First-principles data

With DFT (PBE), we obtain for CoNiGeSi in P21 (+2.4% uniaxial strain along [100]) a maximum distance from Co to its first-shell neighbors of 2.903 Å and an average transverse strain of -0.795 %. With DFT (PBEsol), we obtain for CoNiCu in #5 (under biaxial strain of -1.5% in the (010) plane) a maximum distance from Co to its first-shell neighbors of 2.543 Å and an out-of-plane strain ε⊥ for the (010) orientation of 1.262 %. Calculations on Co₅Ni in #10 (under biaxial strain of +0.75% in the (001) plane) with DFT (PBEsol) yield a maximum distance from Co to its first-shell neighbors of 2.475 Å and an out-of-plane strain ε⊥ for the (001) orientation of -0.406 %. With DFT (PBE), we obtain for marcasite-type cobalt diarsenide (uniaxially strained by -1% along [100]) a maximum distance from Co to its first-shell neighbors of 2.369 Å and an average transverse strain of 0.392 %. With DFT (PBEsol), we obtain for RuRhCo₂ in #65 (under biaxial strain of -0.8% in the (001) plane) a maximum distance from Co to its first-shell neighbors of 2.590 Å and an out-of-plane strain ε⊥ for the (001) orientation of 0.556 %. With DFT (PBE), we obtain for Fe₃CoNi₂ in #47 a maximum distance from Co to its first-shell neighbors of 2.543 Å. With DFT (PBEsol), we obtain for Co₃Fe in #12 (under biaxial strain of -1.2% in the (001) plane) a maximum distance from Co to its first-shell neighbors of 2.505 Å and an out-of-plane strain ε⊥ for the (001) orientation of 1.196 %. With DFT (PBE), we obtain for Ir₂CoNi₅Si₈ in #6 (under 6 GPa) a maximum distance from Co to its first-shell neighbors of 2.815 Å and a relative change in volume ΔV/V0 of -3.061 %. Calculations on TaMoIr₃Co₃ in #38 (under biaxial strain of +0.75% in the (010) plane) with DFT (PBEsol) yield a maximum distance from Co to its first-shell neighbors of 2.835 Å and an out-of-plane strain ε⊥ for the (010) orientation of -0.517 %. With DFT (PBEsol), we obtain for RuCo₂NiSi₈ in #65 (under biaxial strain of +1% in the (001) plane) a maximum distance from Co to its first-shell neighbors of 2.344 Å and an out-of-plane strain ε⊥ for the (001) orientation of -1.092 %. Calculations on CoSnH3 in Cmcm with PBE+D3(BJ) yield a maximum distance from Co to its first-shell neighbors of 1.624 Å. Calculations on Fe₆Co in #12 (uniaxially strained by -1.5% along [001]) with DFT (PBE) yield a maximum distance from Co to its first-shell neighbors of 2.460 Å and an average transverse strain of 0.362 %. With DFT (PBEsol), we obtain for RuCo₂Cu in #44 a maximum distance from Co to its first-shell neighbors of 2.548 Å. With DFT (PBEsol), we obtain for Co3NiSi8 in Cmmm a maximum distance from Co to its first-shell neighbors of 2.308 Å. With DFT (PBEsol), we obtain for dicobalt germanide in #62 a maximum distance from Co to its first-shell neighbors of 2.733 Å. Calculations on zirconium cobalt hydride in #63 with DFT (PBE) yield a maximum distance from Co to its first-shell neighbors of 1.766 Å. Calculations on Co2Pt3Ni in C2/m (-1.5% biaxial strain in the (001) plane) with DFT (PBEsol) yield a maximum distance from Co to its first-shell neighbors of 2.719 Å and an out-of-plane strain ε⊥ for the (001) orientation of 1.538 %. Calculations on CoAg₃ in #25 (uniaxially strained by -1.5% along [100]) with DFT (PBEsol) yield a maximum distance from Co to its first-shell neighbors of 2.811 Å and an average transverse strain of 0.493 %. With DFT (PBE), we obtain for Sc₃CoC₄ in #71 a maximum distance from Co to its first-shell neighbors of 2.065 Å. With rVV10, we obtain for CoPbH₃ in #63 (under 4 GPa) a maximum distance from Co to its first-shell neighbors of 1.637 Å and a relative change in volume ΔV/V0 of -8.385 %. With DFT (PBEsol), we obtain for LaCoAl₄ in #51 a maximum distance from Co to its first-shell neighbors of 2.559 Å. Calculations on Fe₃CoB₂ in #42 (uniaxially strained by +1.6% along [010]) with DFT (PBE) yield a maximum distance from Co to its first-shell neighbors of 2.694 Å and an average transverse strain of -0.385 %. With DFT (PBEsol), we obtain for CoP4 in Immm (at 3 GPa) a maximum distance from Co to its first-shell neighbors of 2.308 Å and a relative change in volume ΔV/V0 of -5.762 %. Calculations on FeCoPdAu in #47 with DFT (PBEsol) yield a maximum distance from Co to its first-shell neighbors of 2.691 Å. Calculations on TiTaNbCo9 in Amm2 with DFT (PBE) yield a maximum distance from Co to its first-shell neighbors of 2.594 Å. Calculations on IrCoCu2Al4 in Cmm2 (+2.25% uniaxial strain along [010]) with DFT (PBE) yield a maximum distance from Co to its first-shell neighbors of 3.099 Å and an average transverse strain of -0.474 %. Calculations on Ba₂CoSe₂O₆Cl₂ in #58 (uniaxially strained by -1.5% along [010]) with DFT (PBEsol) yield a maximum distance from Co to its first-shell neighbors of 2.035 Å and an average transverse strain of 0.513 %. With DFT (PBE), we obtain for RuCo₁₁ in #25 (under biaxial strain of -1% in the (001) plane) a maximum distance from Co to its first-shell neighbors of 2.560 Å and an out-of-plane strain ε⊥ for the (001) orientation of 0.791 %. Calculations on cobalt monoboride in #62 (under 2.5 GPa) with r2SCAN meta-GGA yield a maximum distance from Co to its first-shell neighbors of 2.122 Å and a relative change in volume ΔV/V0 of -0.746 %. With DFT (PBE), we obtain for TiCoCu2 in Pmmm (-0.75% uniaxial strain along [100]) a maximum distance from Co to its first-shell neighbors of 2.638 Å and an average transverse strain of 0.228 %. Calculations on orthorhombic cobalt diantimonide (under biaxial strain of -3% in the (010) plane) with DFT (PBEsol) yield a maximum distance from Co to its first-shell neighbors of 2.505 Å and an out-of-plane strain ε⊥ for the (010) orientation of 1.361 %. Calculations on Y₃Hf₃CoHg₂ in #38 (uniaxially strained by -2.4% along [010]) with DFT (PBEsol) yield a maximum distance from Co to its first-shell neighbors of 2.965 Å and an average transverse strain of 0.889 %.